Computed values

TiC(001)/P4mm-KNbO₃(001)/TiC(001) capacitor under short-circuit boundary conditions, 16 cation planes thick, ending in NbO2 below and KO above, rock-salt TiC strained to fit the film, abrupt single-domain model, polarized away from the top interface, at the interface that the polarization points away from by r2SCAN+rVV10 (remark: not checked against measurements; the electrode is strained by up to 8.1%) -> areal number density of film K to electrode C contacts 25.4 per nm², minimum distance between K in the film and C in the electrode 3.32 Å, average K(film)–C(electrode) contact distance 3.32 Å